Task: estimate the r2SCAN result for an O atom (bonded to 1 In, 1 Ga and 1 Zn; 3.36 Å from the defect) at interstitial H (charge -1; as a hydroxyl; nearest metals Zn at 2.7 Å, In at 2.8 Å, Ga at 2.8 Å, In at 3.0 Å and Zn at 3.1 Å) in low-density amorphous structure of InGaZnO₄ at 5.24 grams per cubic centimetre (remark: not checked against measurements; a learned potential made the glass; metals trap two of the electrons, and in HSE06 such forms are almost never as stable as charge +1; includes a lasting rearrangement of the glass; without the cell's charged background, about 0.2 eV higher per unit of positive charge; with the core hole its sign may differ).
Answer: initial-state chemical shift of the O 1s binding energy from its mean in the defect-free film -0.07 eV and defect-induced initial-state shift in the O 1s binding energy of the same atom -0.17 eV

Q: What does r2SCAN give for an O atom (bonded to 3 Ga; 3.34 Å from the defect) at an O vacancy (charge +2; the missing O was bonded to 1 In, 1 Ga and 1 Zn; nearest metals Zn at 2.4 Å, In at 2.9 Å, Ga at 3.2 Å, Ga at 3.3 Å and Ga at 3.4 Å) in amorphous InGaZnO_x (In/Ga/Zn molar ratio 1/3/2) (remark: not checked against measurements; a learned potential made the glass; without the cell's charged background, about 0.2 eV higher per unit of positive charge; with the core hole its sign may differ)?
A: The initial-state chemical shift of the O 1s binding energy from its mean in the defect-free film is 0.11 eV and the defect-induced initial-state shift in the O 1s binding energy of the same atom is -0.22 eV.

Q: What does r2SCAN give for an O atom (bonded to 4 Zn; 3.46 Å from the defect) at an O vacancy (charge +2; the missing O was bonded to 1 In and 3 Zn; nearest metals Zn at 1.7 Å, In at 2.0 Å, Zn at 2.6 Å, Zn at 3.1 Å and Zn at 3.2 Å) in amorphous In-Zn oxide (In:Zn = 1:3) (remark: not checked against measurements; a learned potential made the glass; without the cell's charged background, about 0.2 eV higher per unit of positive charge; with the core hole its sign may differ)?
A: The initial-state chemical shift of the O 1s binding energy from its mean in the defect-free film is -0.10 eV and the defect-induced initial-state shift in the O 1s binding energy of the same atom is -0.09 eV.

Q: What does r2SCAN give for an O atom (bonded to 1 Ga and 3 Zn; to 1 Ga and 2 Zn without the defect; 2.72 Å from the defect) at an O vacancy holding one H (charge -1; as H on metal; the missing O was bonded to 1 Ga and 2 Zn; nearest metals Zn at 1.8 Å, Zn at 2.1 Å, Zn at 2.7 Å, Zn at 2.7 Å and Ga at 2.9 Å) in amorphous gallium zinc oxide with an atomic Ga:Zn ratio of 1:5 (remark: not checked against measurements; a learned potential made the glass; metals trap two of the electrons, and in HSE06 such forms are almost never as stable as charge +1; without the cell's charged background, about 0.2 eV higher per unit of positive charge; with the core hole its sign may differ)?
A: The initial-state chemical shift of the O 1s binding energy from its mean in the defect-free film is -0.23 eV and the defect-induced initial-state shift in the O 1s binding energy of the same atom is 0.15 eV.

Q: What does r2SCAN give for an O atom (bonded to 2 In and 2 Zn; 3.76 Å from the defect) at interstitial H (charge +1; as a hydroxyl; nearest metals In at 2.6 Å, In at 2.7 Å, In at 2.7 Å, Zn at 2.9 Å and Ga at 3.0 Å) in amorphous InGaZnO_x (In/Ga/Zn molar ratio 3/1/2) (remark: not checked against measurements; a learned potential made the glass; the structure isn't a minimum in HSE06; without the cell's charged background, about 0.2 eV higher per unit of positive charge; with the core hole its sign may differ)?
A: The initial-state chemical shift of the O 1s binding energy from its mean in the defect-free film is -0.19 eV and the defect-induced initial-state shift in the O 1s binding energy of the same atom is 0.01 eV.

Task: estimate the r2SCAN result for an O atom (bonded to 3 In and 1 Zn; 2.36 Å from the defect) at an O vacancy (charge +2; the missing O was bonded to 4 In; nearest metals In at 2.2 Å, In at 2.4 Å, In at 2.4 Å, In at 2.4 Å and Zn at 3.6 Å) in amorphous InGaZnO_x (In/Ga/Zn molar ratio 5/1/3) (remark: not checked against measurements; a learned potential made the glass; without the cell's charged background, about 0.2 eV higher per unit of positive charge; with the core hole its sign may differ).
Answer: initial-state chemical shift of the O 1s binding energy from its mean in the defect-free film 0.33 eV and defect-induced initial-state shift in the O 1s binding energy of the same atom 0.64 eV

Q: What does r2SCAN give for an O atom (bonded to 2 In, 1 Ga and 1 Zn; 3.27 Å from the defect) at interstitial H (charge +1; as a hydroxyl; nearest metals Zn at 2.3 Å, Zn at 2.6 Å, Zn at 2.7 Å, In at 2.8 Å and In at 2.8 Å) in amorphous In-Ga-Zn oxide (In:Ga:Zn = 4:2:3) (remark: not checked against measurements; a learned potential made the glass; without the cell's charged background, about 0.2 eV higher per unit of positive charge; with the core hole its sign may differ)?
A: The initial-state chemical shift of the O 1s binding energy from its mean in the defect-free film is -0.14 eV and the defect-induced initial-state shift in the O 1s binding energy of the same atom is 0.24 eV.

Q: What does r2SCAN give for an O atom (bonded to 3 In and 1 Zn; 3.20 Å from the defect) at interstitial H (charge +1; as a hydroxyl; nearest metals In at 2.3 Å, Zn at 2.5 Å, In at 2.6 Å, In at 2.6 Å and In at 2.9 Å) in amorphous indium zinc oxide with an atomic In:Zn ratio of 1:1 (remark: not checked against measurements; a learned potential made the glass; without the cell's charged background, about 0.2 eV higher per unit of positive charge; with the core hole its sign may differ)?
A: The initial-state chemical shift of the O 1s binding energy from its mean in the defect-free film is -0.26 eV and the defect-induced initial-state shift in the O 1s binding energy of the same atom is 0.01 eV.

Q: What does r2SCAN give for an O atom (bonded to 3 In and 1 Zn; 2.66 Å from the defect) at an O vacancy holding one H (charge -1; as H on metal; the missing O was bonded to 1 In, 1 Ga and 1 Zn; nearest metals In at 1.7 Å, In at 2.0 Å, In at 2.3 Å, Zn at 2.3 Å and Zn at 3.7 Å) in amorphous InGaZnO_x (In/Ga/Zn molar ratio 5/1/6) (remark: not checked against measurements; a learned potential made the glass; the structure isn't a minimum in HSE06; metals trap two of the electrons, and in HSE06 such forms are almost never as stable as charge +1; without the cell's charged background, about 0.2 eV higher per unit of positive charge; with the core hole its sign may differ)?
A: The initial-state chemical shift of the O 1s binding energy from its mean in the defect-free film is 0.26 eV and the defect-induced initial-state shift in the O 1s binding energy of the same atom is 0.18 eV.

Q: What does r2SCAN give for an O atom (bonded to 2 In and 1 Ga; to 3 In and 1 Ga without the defect; 3.55 Å from the defect) at interstitial H (charge +1; as a hydroxyl; nearest metals Ga at 2.3 Å, Zn at 2.5 Å, In at 2.5 Å, Ga at 2.6 Å and Zn at 2.9 Å) in amorphous InGaZnO_x (In/Ga/Zn molar ratio 2/1/2) (remark: not checked against measurements; a learned potential made the glass; without the cell's charged background, about 0.2 eV higher per unit of positive charge; with the core hole its sign may differ)?
A: The initial-state chemical shift of the O 1s binding energy from its mean in the defect-free film is 0.29 eV and the defect-induced initial-state shift in the O 1s binding energy of the same atom is -0.02 eV.

Q: What does r2SCAN give for an O atom (bonded to 1 In and 2 Ga; 3.06 Å from the defect) at an O vacancy (charge +2; the missing O was bonded to 1 In and 2 Ga; nearest metals Ga at 2.1 Å, In at 2.1 Å, Ga at 2.2 Å, Ga at 2.6 Å and Ga at 3.4 Å) in amorphous indium gallium oxide with an atomic In:Ga ratio of 1:2 (remark: not checked against measurements; a learned potential made the glass; includes a lasting rearrangement of the glass; without the cell's charged background, about 0.2 eV higher per unit of positive charge; with the core hole its sign may differ)?
A: The initial-state chemical shift of the O 1s binding energy from its mean in the defect-free film is 0.06 eV and the defect-induced initial-state shift in the O 1s binding energy of the same atom is -0.03 eV.

Task: estimate the r2SCAN result for an O atom (bonded to 1 In and 2 Ga; 2.86 Å from the defect) at interstitial H (charge -1; as a hydroxyl; nearest metals Ga at 2.4 Å, Zn at 2.7 Å, Ga at 2.8 Å, Zn at 2.8 Å and Zn at 3.0 Å) in amorphous InGaZnO_x (In/Ga/Zn molar ratio 3/1/1) (remark: not checked against measurements; a learned potential made the glass; it may ionize in a larger cell; metals trap two of the electrons, and in HSE06 such forms are almost never as stable as charge +1; includes a lasting rearrangement of the glass; without the cell's charged background, about 0.2 eV higher per unit of positive charge; with the core hole its sign may differ).
Answer: initial-state chemical shift of the O 1s binding energy from its mean in the defect-free film 0.52 eV and defect-induced initial-state shift in the O 1s binding energy of the same atom 0.09 eV

Task: estimate the r2SCAN result for an O atom (bonded to 2 In, 1 Ga and 1 Zn; 3.31 Å from the defect) at an O vacancy holding one H (charge +1; as H on metal; the missing O was bonded to 2 In and 1 Zn; nearest metals Zn at 1.8 Å, In at 2.0 Å, In at 2.3 Å, In at 3.3 Å and Zn at 3.5 Å) in amorphous In-Ga-Zn oxide (In:Ga:Zn = 2:1:3) (remark: not checked against measurements; a learned potential made the glass; without the cell's charged background, about 0.2 eV higher per unit of positive charge; with the core hole its sign may differ).
Answer: initial-state chemical shift of the O 1s binding energy from its mean in the defect-free film 0.35 eV and defect-induced initial-state shift in the O 1s binding energy of the same atom 0.05 eV